Computed values

At the DFT-LDA level, rhombohedral Cl3Cs2I3Tl2 (R3m, No. 160) (-1% biaxial strain in the (0001) plane) shows a hole mass (harmonic mean over directions) of 0.642 m_e. In experiments on unstrained GaP (phase not stated), the hole mass is 0.6 m_e (4 K). At the DFT-LDA level, hexagonal GaP (-0.75% biaxial strain in the (0001) plane) shows a hole mass (harmonic mean over directions) of 0.255 m_e, an energy relative to the unstrained cell of 1.578 meV/atom and a mean in-plane stress, positive in tension of -1.622 GPa. According to DFT (PBEsol), monoclinic As2BaGa2 (P2_1/c, No. 14) (-4.5% biaxial strain in the (010) plane) has a hole mass (harmonic mean over directions) of 0.474 m_e and a mean in-plane stress, positive in tension of -4.775 GPa. At the DFT (PBE) level, TiGeO4 (Pmn21) (on the lattice of SnGeO4) shows a hole mass (harmonic mean over directions) of 1.713 m_e. According to DFT-LDA, rhombohedral AlO4ScZn (R3m, No. 160) (-0.75% biaxial strain in the (0001) plane) (remark: doubtful) has a hole mass (harmonic mean over directions) of 1.721 m_e. According to r2SCAN+rVV10, Pb3ZrSn2O9 (Pmm2) has a hole mass (harmonic mean over directions) of 0.749 m_e. According to DFT (PBEsol), monoclinic ordered Mg0.75Zn0.25O (Cm, No. 8) has a hole mass (harmonic mean over directions) of 2.153 m_e. At the DFT (PBE) level, rhombohedral Li2NbO6Ta (R-3, No. 148) (+0.75% uniaxial strain along [1-100]) (remark: doubtful) shows a hole mass (harmonic mean over directions) of 1.861 m_e. At the rev-vdW-DF2 level, orthorhombic BN (Fmm2, No. 42) (+1.2% uniaxial strain along [100]) shows a hole mass (harmonic mean over directions) of 0.932 m_e, an energy relative to the unstrained cell of 3.220 meV/atom and a uniaxial stress, positive in tension of 9.745 GPa. According to r2SCAN meta-GGA, Sr3HfTi2O9 (P4/mmm) (+2.4% uniaxial strain along [001], other dimensions held) has a hole mass (harmonic mean over directions) of 1.675 m_e, an energy relative to the unstrained cell of 7.199 meV/atom and a uniaxial stress, positive in tension of 7.666 GPa. At the DFT (PBEsol) level, orthorhombic NbO4Sc (Cmmm, No. 65) (-1.2% biaxial strain in the (010) plane) shows a hole mass (harmonic mean over directions) of 2.232 m_e. At the DFT-LDA level, trigonal Al4BN6Y (P3m1, No. 156) (at 3 GPa) (remark: doubtful) shows a hole mass (harmonic mean over directions) of 1.030 m_e. At the PBE+U level, rhombohedral HfO3Zn (R32, No. 155) (+0.75% uniaxial strain along [0001]) shows a hole mass (harmonic mean over directions) of 2.019 m_e. According to PW91, tetragonal ordered Hf0.75Zr0.25O2 (P-42m, No. 111) (+0.5% biaxial strain in the (001) plane) (remark: doubtful) has a hole mass (harmonic mean over directions) of 1.628 m_e. According to DFT (PBEsol), trigonal BInN2 (P3m1, No. 156) has a hole mass (harmonic mean over directions) of 0.388 m_e. According to r2SCAN meta-GGA, monoclinic O6Si2SnZn (C2/c, No. 15) (remark: doubtful) has a hole mass (harmonic mean over directions) of 3.102 m_e.